First-principles data

When the Sc-Pt-Cu compound ScPtCu4 (space group F-43m, No. 216) is calculated with r2SCAN meta-GGA, the 3d-projected local density of states at the Fermi level per eV per scandium atom is 1.53, the 5d-projected local density of states at the Fermi level per eV per platinum atom is 0.17 and the 3d-projected local density of states at the Fermi level per eV per copper atom is 0.24.

We ran r2SCAN meta-GGA on the Zn-Al compound Zn3Al5 (space group P-1, No. 2) and found that its plasma energy is 7.15 eV, its root-mean-square Fermi velocity is 9.72 ×10⁵ m/s, its λ × ρ0 is 10.1 ×10⁻¹⁶ Ω m², its smallest principal plasma frequency is 6.29 eV, its ωp,max is 8.12 eV and its best-axis ρλ is 8.24 ×10⁻¹⁶ Ω m².

When Ba5LaO6 (barium lanthanum oxide) (space group C2/m, No. 12) is calculated with r2SCAN meta-GGA, the number of 2p electrons per oxygen atom in filled states is 5.2 and the band center ε_2p − EF of occupied O states is -4.12 eV.

We ran r2SCAN meta-GGA on AuTaS3 (gold tantalum sulfide) (space group Pnma, No. 62) and found that its electron effective mass is 1.60 m_0.

We ran r²SCAN+rVV10 on CuInSnSe4 (copper indium tin selenide) (space group I-4, No. 82) and found that its normalized first moment of the occupied Sn 5s projected density of states about the VBM is -8.27 eV, its number of 5p electrons per tin atom in filled states is 2.0, its number of 4p electrons per selenium atom in filled states is 4.5 and its normalized first moment of the occupied Se 4p projected density of states about the VBM is -3.01 eV.

When Zr3Te4 (zirconium telluride) (space group C2/m, No. 12) is calculated with r²SCAN+rVV10, the shortest Zr–Te distance is 2.88 Å.

When FeOTe (space group Cmmm, No. 65) is calculated with r2SCAN meta-GGA, the Te-site Vzz is -50.1 ×10²¹ V/m² and the Te quadrupolar asymmetry parameter ηQ is 0.43.

When ordered SrZr0.25Ti0.75O3 (space group Pmmm, No. 47) is calculated with HSE06 hybrid DFT, the calculated energy gap is 3.55 eV.

When V4O7F5 (space group P1, No. 1) is calculated with HSE06 hybrid DFT, the calculated minimum direct band gap is 2.90 eV.

When B19 WIr is calculated with r2SCAN meta-GGA, the elastic shear modulus is 195 GPa, the Young's modulus E is 496 GPa, the Poisson's ratio is 0.27, the mass per unit volume is 21 g cm⁻³, the bulk modulus −V(∂P/∂V) is 359 GPa and the elastic anisotropy index Aᵁ is 0.13.

When Ra3In2O5Br2 (space group I4/mmm, No. 139) is calculated with r2SCAN meta-GGA, the energy above the convex hull is 1 meV/atom, the atomisation energy per atom is 4.50 eV per atom, the mass per unit volume is 7.57 g cm⁻³ and the ΔHf (incl. SOC) is -2.323 eV per atom.

When Rb3Sc3HfSe8 (rubidium scandium hafnium selenide) (space group R-3m, No. 166) is calculated with r²SCAN+rVV10 shifted to the HSE06 gap, the ordinary-ray index of refraction at a wavelength of 589 nm is 2.84 and the c-axis refractive index at 589 nm is 2.45.

We ran r²SCAN+rVV10 on C9H12N2O2S (space group P2_1, No. 4) and found that its b-axis electron effective mass is 1.8 m_0 and its effective electron mass in the a direction is 2.4 m_0.

When GaSnF4 (gallium tin fluoride) (space group C2/m, No. 12) is calculated with r2SCAN meta-GGA, the cell volume per atom is 15.9 A^3/atom.

When the Rh-Sn-Bi compound Rh2SnBi (space group Pmc2_1, No. 26) is calculated with r2SCAN meta-GGA, the ρλ along the worst axis is 55.6 ×10⁻¹⁶ Ω m².

We ran r2SCAN meta-GGA on the Au-Al compound Au4Al (space group P2_13, No. 198) and found that its real relative permittivity (n² − k²) at 633 nm is -14 and its imaginary dielectric function ε2(633 nm) is 23.